Simulation summary

PBEsol gives LaScO3 (lanthanum scandium oxide) [C2/m] a Sc–neighbour distance averaged over the 5 closest atoms of 2.071 Å.